Calculated properties

| Compound | Space group | Case | Functional | Remark | Substitution energy [eV] |
|---|---|---|---|---|---|
| WMoSSe₃ | Cm | P-for-S substitution (P_S) (next to 1 Mo and 2 W), on 1 of 4 sublattice sites | PET-OMat-S+D3(BJ) (machine-learned potential) | - | 1.4 |
| RbLi2H3 | P-3m1 | Zn substituting for Li, 1 in 8 | SCAN | doubtful: it includes the strain energy of another functional's geometry | 2.1 |
| In₂AlAsSb₂ | P3m1 | Pb-for-In substitution (Pb_In) (next to 1 As and 3 Sb), +2% biaxial strain in the (0001) plane (indexed on the ordered cell), 1 in 8 | GGA-PBEsol | doubtful | 0.9 |
| ThWB₄ | Cmmm | Y-for-Th substitution (Y_Th), on 1 of 4 sublattice sites | r²SCAN | - | -0.3 |
| Ge7Si | R3 | As substituting for Si, 1 in 4 | PBEsol+D3(BJ) | doubtful: it includes the strain energy of another functional's geometry | 0.1 |
| RuCu2Al6 | P-3m1 | Pd substituting for Cu, 1 in 8 | GGA-PBEsol | - | -1.3 |
| Ga₃AlSb₄ | P3m1 | Se-for-Sb substitution (Se_Sb) (site 1 of 4), on 1 of 16 sublattice sites | GGA-PBE | - | -0.1 |
| Ga₅AlN₆ | P3m1 | Ge-for-Ga substitution (Ge_Ga) (site 5 of 5), on 1 of 20 sublattice sites | r²SCAN | doubtful | 2.7 |
| Cs₆ZnSnS₆ | Cm | Cl-for-S substitution (Cl_S) (site 2 of 4), on 1 of 12 sublattice sites | GGA-PBEsol | - | -0.2 |
| HfTaTe4 | P-3m1 | Zr substituting for Hf, 1 in 4 | r2SCAN+D3(BJ) | - | -0.2 |
| Se | P3₁21 | P on a lattice site (P_Se), on 1 of 27 sublattice sites | PBE+D3 | doubtful: it includes the strain energy of another functional's geometry | 0.6 |
| Ga₅Al₃As₈ | P3m1 | Ge-for-Ga substitution (Ge_Ga) (site 5 of 5), on 1 of 15 sublattice sites | PET-OMAD-S (machine-learned potential) | - | 0.8 |
| Au₂PbP₂ | Cmcm | Sn-for-P substitution (Sn_P), on 1 of 12 sublattice sites | PET-OMat-S (machine-learned potential) | - | 0.6 |
| SnSi₂O₆ | C2 | Sb-for-Sn substitution (Sb_Sn), on 1 of 4 sublattice sites | PBE+D3 | doubtful: it includes the strain energy of another functional's geometry | 1.9 |
| CdZnO2 | P3m1 | La substituting for Cd, 1 in 9 | optB88-vdW | - | -5.0 |
| Co₄SiGe₃ | R3 | Ga-for-Si substitution (Ga_Si), on 1 of 4 sublattice sites | PW91 | doubtful: it includes the strain energy of another functional's geometry | 0.4 |